amorphous phase of GeS2, reaction Ge-S + H2O → Ge-OH + H-S of one molecule with one Ge-S bond, single reaction site picked for a low TS: breaking bond 2.15 Å, first shell of attacked Ge 3 S, first shell of leaving S 2 Ge, angle at leaving atom 105° by r2SCAN+rVV10 (remark: this method missed its lab check on reaction energies; a learned potential made the glass; the attacked bond doesn't fully break) => ΔG of reaction at 25 °C, 1 bar per gas -0.36 eV, ΔG of reaction at 400 °C, 1 bar per gas 0.24 eV, ΔG of reaction at 900 °C, 1 bar per gas 0.98 eV
gas-phase ion-pair formation e⁻ + AsH2(iPr) → AsH2⁻ + iPr⁺ + e⁻ by B2GP-PLYP-D3(BJ)//ωB97X-D3(BJ) (remark: not checked against measurements) => thermodynamic threshold energy at 0 K 8.62 eV
unsupported (110) nanosheet comprising 8 cationic layers of orthorhombic Pca21-Hf0.5Zr0.5O2, P along c, Hf and Zr ordered on alternate planes, F substituted for 3 O per 37 Å² on each face, 2 F per O removed by one-shot HSE06 on r2SCAN+rVV10 orbitals and geometries (remark: not checked against measurements; it may have no barrier to the lower form; only metastable; the k-mesh can miss a band edge) => mean ionization potential (IP) of the top and bottom surfaces 10.59 eV, electron affinity E_vac − E_C (avg. of both sides) 4.66 eV, theoretical E_g (counting any surface states) 5.94 eV
α-cristobalite SiO2(101) with 4.9 single silanols per nm², band of the torsion of OH bonded to Si (one mode per cell) at the reacting site before the step O-MoCl4* + H2O → O-MoCl3(OH)* + HCl (earlier: MoCl5 binds at O-H and loses Cl as HCl), 1.6 nm² cell by r2SCAN+rVV10 (remark: not checked against measurements) => per-cell infrared absorption intensity for light polarized normal to the surface 2.1 km/mol
cubic ScAl2 (Fd-3m, No. 227), Sc_i defect by RPBE (remark: the same calculation in r2SCAN missed its lab check on diffusion in compounds; its lowest form is Sc on Al's site plus Al interstitial; a lower path may exist) => migration energy ΔE_m 0.87 eV, activation enthalpy of diffusion, ΔH_f + ΔH_m, at stoichiometry and 300 °C 5.12 eV, migration barrier relative to the lowest metastable state along the path 0.01 eV
reaction MoFCl4(g) + e⁻ → MoFCl3⁺(g) + Cl(g) + 2e⁻ by B2GP-PLYP-D3(BJ)//ωB97X-D3(BJ) (remark: not checked against measurements) => thermodynamic threshold energy at 0 K 11.00 eV
H-covered GaN(0001)-2×2 with N adatoms, reaction AlCH3(g) → AlCH3* (adsorption of a growth species), 1.05 nm² cell by r2SCAN+rVV10 (remark: not checked against measurements; a bond of the slab itself opens; includes a rearrangement of the surface) => energy change on adsorption ΔE -3.39 eV
reaction NbO2Br(g) + e⁻ → NbOBr⁺(g) + O⁻(g) + e⁻ by B2GP-PLYP-D3(BJ)//ωB97X-D3(BJ) (remark: not checked against measurements) => thermodynamic threshold energy at 0 K 13.22 eV
cubic tungsten (W) (Im-3m, No. 229), freestanding 1.19-nm-thick (111)-oriented thin film, number of atomic layers N = 13 by PBEsol on rescaled r2SCAN geometries (remark: not checked against measurements) => formation energy per atom relative to the parent bulk crystal at 0 K 0.647 eV per atom, excess energy per unit nominal surface area at 0 K 3.91 J m⁻²
gas-phase dissociative ionization e⁻ + RuEt(CO)2 → Ru(CO)2⁺ + C2H5 + 2 e⁻ by CCSD(T)//ωB97X-D3(BJ) (remark: not checked against measurements) => thermodynamic threshold energy at 0 K 10.12 eV
polar Pca2₁ phase of ZrO2 with 3.12 cat.% Sr and compensating vacancies on 1.56% of O sites, (001)-oriented film at 0% epitaxial strain, biaxial, one Zr31SrO63 special quasirandom structure, uniform switching through the Pbcm phase, oxygen ions passing through the cation planes by HSE06 on r2SCAN+rVV10 geometries (remark: not checked against measurements) => activation barrier for ferroelectric switching 161.9 meV per formula unit
amorphous InGaZnO4, Zn atom (bonded to 4 O at 1.92 to 2.12 Å), defect-free, quenched sample 5 by HSE06 on r2SCAN geometries (remark: such values missed their lab check; a learned potential made the glass) => QCC C_Q for Zn-67 22.6 MHz
H-covered Si(001)-2×1, strained by +3.0% in its plane, reaction C (second layer) + Si (top layer) → C (top layer) + Si (second layer) (direct exchange between the top two layers; the two bonded atoms swap places directly, with no adatom or vacancy to help), 2.51 nm² cell by transition-state theory on RPBE//r2SCAN+rVV10 (remark: not checked against measurements; a spin crossing wasn't calculated; a structure isn't fully relaxed; its electronic state is in doubt) => base-10 logarithm of the barrier-crossing rate constant in s⁻¹ at 400 °C -6.2, base-10 logarithm of the barrier-crossing rate constant in s⁻¹ at 600 °C -1.7, base-10 logarithm of the barrier-crossing rate constant in s⁻¹ at 800 °C 1.2, base-10 logarithm of the barrier-crossing rate constant in s⁻¹ at 1000 °C 3.1
first transition state in the aqueous oxidation of the Ge-Sn bond of GeF3-SnH3 (a cluster model of GeSn) by H2O2, 3 further explicit waters, etchant at 1 mol/L, multistep oxidation; at this point: Sn-O forms by B3LYP-D4/C-PCM (remark: the vibrations don't confirm a saddle) => d(Ge–Sn) for the bond to the leaving group 2.679 angstrom, absolute value of the imaginary frequency 26 cm-1
polar Pca2₁ phase of HfO2 with 3.12 cat.% La and F on 1.56% of anion sites, fully relaxed, single Hf31LaO63F SQS by r2SCAN meta-GGA => mean static relative permittivity at constant strain 22.0, static dielectric constant along the long a axis at fixed strain 19.6, b-axis static k value at fixed strain 23.9, static relative permittivity ε_r along the polar c-axis at constant strain 22.5
aluminum arsenide (AlAs), Ga_Al defect, charge state q = 0 by DFT (PBEsol) => Ga-As bond length (4 nearest As atoms) 2.46 angstrom, Ga–As bond-stretching stiffness for each of the 4 As atoms closest to Ga 5.4 eV/Å²